Calculated properties

Gd$_{2}$ReO$_{5}$ (P4/n, No. 85) / r2SCAN meta-GGA / largest site-resolved magnetic moment: 6.85 μ_B / net magnetization: 0.00 T / energy by which FM order is favored over the best competing order: -2 meV per magnetic atom
zinc-blende aluminum phosphide / HSE06 hybrid DFT / calculated energy band gap: 2.3 eV [lab value: band gap 2.43 eV (zinc blende, 298 K)]
Fe$_{5}$Be$_{2}$Si$_{3}$ (R$\bar{3}$m, No. 166) / r2SCAN meta-GGA / formation energy from the elements: -0.2 eV per atom
Sc$_{2}$IrO$_{6}$ (P312, No. 149) / r2SCAN meta-GGA / magnetic moment: 0.0 μB/atom
Li2CN2 (P42/mnm) / r2SCAN meta-GGA / G-modulus: 26 GPa / Young's modulus of elasticity: 65 GPa
RhV$_{2}$O$_{6}$ (P4$_{2}$/mnm, No. 136), double counting: following, kelvin: 600 / PBEsol+DMFT at 600 K, paramagnetic / calculated paramagnetic-phase band gap from dynamical mean-field theory: 0.0 eV / effective mass enhancement from dynamical mean-field theory: 1.6 / electronic specific heat coefficient γ per formula unit from dynamical mean-field theory: 28.9 mJ/(mol K²) / largest long-lived local moment of the paramagnet along a single axis from dynamical mean-field theory: 0.4 μ_B / largest DMFT instantaneous local moment m$_{inst}$ along the spin quantisation axis: 1.47 μ_B
Zn3N2 (P6/mmm) / r2SCAN meta-GGA / formation energy from the elements: 0.3 eV per atom [lab value: Zn3N2 (cubic D5_3 type, Ia-3): formation enthalpy -22.2 kJ/mol (298 K)]
Gd$_{4}$NH$_{4}$ (P$\bar{3}$m1, No. 164) / r2SCAN meta-GGA / magnetic moment: 0.0 μB/atom
LiIrS2 (P-3m1) / r2SCAN+rVV10 / formation energy from the elements: -0.9 eV per atom
LuScBe2Ga2 (P-6m2) / r2SCAN meta-GGA / volume per atom: 16 Å³/atom
Cs$_{2}$LiInF$_{6}$ (R$\bar{3}$m, No. 166) / r2SCAN meta-GGA / ρ: 4.93 g/cc / cohesion energy: 4.07 eV per atom
ZnFe$_{4}$CrO$_{8}$ (I$\bar{4}$m2, No. 119) / r2SCAN+U / volume per atom: 11 Å³/atom
BaSbCl (Pnma) / r2SCAN+D3 / ρ: 5.15 g/cc / E$_{compound}$ − E$_{competing}$ phases: -10 meV per atom / density of states at the Fermi energy: 0.00 per eV per atom
Ca2HgAs2 (I4/mmm) / r2SCAN meta-GGA / formation energy from the elements: -1.0 eV per atom
Cs2HgTcBr6 (Fm-3m) / r2SCAN meta-GGA / formation energy from the elements: -1.2 eV per atom
K2NiF4-type Ba$_{2}$RuO$_{4}$ / r2SCAN meta-GGA / volume per atom: 15 Å³/atom
LuAgHgF6 (P-6) / HSE06 hybrid DFT / calculated energy band gap: 3.2 eV
K$_{2}$Ti$_{2}$O$_{5}$ (potassium dititanate) (C2/m, No. 12) / r2SCAN meta-GGA / ρ: 3.01 g/cc / E$_{compound}$ − E$_{competing}$ phases: 0 meV per atom / cohesion energy: 5.72 eV per atom
Li$_{3}$Ni$_{2}$F$_{10}$ (P2, No. 3) / r2SCAN+U (remark: the magnetic order is undecided) / magnetic moment: 0.1 μB/atom
LiNiFeO$_{3}$ (Pm, No. 6) / r2SCAN+U / E$_{compound}$ − E$_{competing}$ phases: 35 meV per atom
Cs$_{2}$AuAs (Cmcm, No. 63) / HSE06 hybrid DFT / calculated min. direct gap: 1.50 eV
TiV2C3 (I4/mmm) / r2SCAN meta-GGA / calculated energy band gap: 0.0 eV
Cs$_{2}$CaMgBi$_{2}$ (P$\bar{4}$m2, No. 115) / r2SCAN+rVV10 / ρ: 5.07 g/cc / cohesion energy: 2.56 eV per atom
Mg$_{3}$Co$_{5}$Ni$_{4}$B$_{6}$ (P2, No. 3) / r2SCAN meta-GGA / magnetic moment: 0.0 μB/atom